{"compound": "AuHfPdZn", "space_group": "F-43m", "method": "DFT-r2SCAN", "ΔHf [eV per atom]": -0.6}